First-principles data

When Zn7Ta (Fm-3m) is calculated with HSE, the density of states within about 0.2 eV of the Fermi energy is 0.185 states/eV per atom.